Calculated properties

r²SCAN gives potassium borohydride (#216) a mass density of 1.07 g/cc, an energy above the convex hull of competing phases of 22 meV per atom and an E_coh of 3.16 eV atom⁻¹. As measured, KBH4 (F-43m) has a density of 1.178 g/cm³ (cubic). GGA-PBE predicts that Sc3N2H2 (R-3m) has a mass density of 3.78 g/cc, an energy above the convex hull of competing phases of -4 meV per atom, an E_coh of 5.30 eV atom⁻¹ and a DOS at the Fermi level of 0.25 per eV per atom. r²SCAN gives Ba3ZrO5 (C2/c) a mass density of 5.94 g/cc and an E_coh of 6.08 eV atom⁻¹. r2SCAN+rVV10 predicts that ZrICl (#6) has a mass density of 5.01 g/cc and an E_coh of 4.40 eV atom⁻¹. r²SCAN gives Tl3V5O14 (#157) a mass density of 5.20 g/cc and an E_coh of 5.36 eV atom⁻¹. r2SCAN+D4 predicts that Zn2Ge2AsP3 (#42) has a mass density of 4.55 g/cc and an energy above the convex hull of competing phases of 31 meV per atom. r²SCAN predicts that silver mercury iodide (#4) has a mass density of 5.61 g/cc and an E_coh of 1.92 eV atom⁻¹. Experimentally, Ag2HgI4 (tetragonal, I-4) has a density of 6.1 g/cm³. r²SCAN gives Os2TaGa (#225) a mass density of 17.59 g/cc, an energy above the convex hull of competing phases of -101 meV per atom, an E_coh of 7.15 eV atom⁻¹ and a DOS at the Fermi level of 0.04 per eV per atom. r2SCAN+rVV10 predicts that MgS2 (Pnnm) has a mass density of 2.55 g/cc, an energy above the convex hull of competing phases of 42 meV per atom and an E_coh of 3.75 eV atom⁻¹. r²SCAN gives Pt2PdSi (#63) a mass density of 14.73 g/cc, an energy above the convex hull of competing phases of 21 meV per atom, an E_coh of 5.61 eV atom⁻¹ and a DOS at the Fermi level of 0.41 per eV per atom. r²SCAN predicts that NaLiZnO2 (#156) has a mass density of 3.95 g/cc, an energy above the convex hull of competing phases of -11 meV per atom and an E_coh of 3.68 eV atom⁻¹. r²SCAN predicts that NaBi2InO6 (#4) has a mass density of 7.98 g/cc, an energy above the convex hull of competing phases of 30 meV per atom and an E_coh of 3.91 eV atom⁻¹. r²SCAN predicts that β-PbO (Pbcm) has a mass density of 9.04 g/cc, an energy above the convex hull of competing phases of 11 meV per atom and an E_coh of 4.07 eV atom⁻¹. Experimentally, it has a density of 9.642 g/cm³ (orthorhombic) and a cohesive energy of 3.4134 eV per atom (yellow, 0 K). r2SCAN+D4 gives Pt2TeBr2 (I-4m2) a mass density of 8.40 g/cc and an energy above the convex hull of competing phases of 25 meV per atom. r2SCAN+rVV10 gives KTlTe2 (R-3m) a mass density of 5.91 g/cc, an energy above the convex hull of competing phases of 158 meV per atom and an E_coh of 2.58 eV atom⁻¹. r²SCAN gives Sc4TaN5 (#87) a mass density of 6.48 g/cc, an energy above the convex hull of competing phases of 18 meV per atom, an E_coh of 6.84 eV atom⁻¹ and a DOS at the Fermi level of 0.22 per eV per atom. r²SCAN gives TbMg3 (Fm-3m) a mass density of 3.96 g/cc, an energy above the convex hull of competing phases of -21 meV per atom and a DOS at the Fermi level of 0.46 per eV per atom. rev-vdW-DF2 gives lithium thioantimonate (#31) a mass density of 2.58 g/cc. GGA-PBEsol predicts that Pd2HgTl (#225) has a mass density of 14.57 g/cc and a DOS at the Fermi level of 0.47 per eV per atom. r2SCAN+rVV10 predicts that KBaP (#216) has a mass density of 3.14 g/cc and an E_coh of 3.11 eV atom⁻¹. r2SCAN+D4 predicts that Lu2C3Cl2 (I4/mmm) has a mass density of 5.63 g/cc and an energy above the convex hull of competing phases of 480 meV per atom. r²SCAN predicts that La6TlPb (#225) has a mass density of 7.84 g/cc, an energy above the convex hull of competing phases of -1 meV per atom, an E_coh of 3.97 eV atom⁻¹ and a DOS at the Fermi level of 1.07 per eV per atom. r²SCAN gives Na3SbO3 (#217) a mass density of 3.74 g/cc, an energy above the convex hull of competing phases of -51 meV per atom and an E_coh of 3.74 eV atom⁻¹. r²SCAN gives Ru3Sn7 (#229) a mass density of 9.08 g/cc, an energy above the convex hull of competing phases of -53 meV per atom, an E_coh of 4.34 eV atom⁻¹ and a DOS at the Fermi level of 0.42 per eV per atom.